Calculated properties

formula  system  theory  remark  d_min(H_ads-Ta_surf) [Å]
SiHMe3 adsorbed on bare θ-TaN(0001), ending in Ta  non-dissociative adsorption, θ = 1.12 nm⁻²  vdW-DF2  the surface is metastable, as it has a lower form; at best metastable, as a reacted form is lower in r2SCAN+rVV10  2.01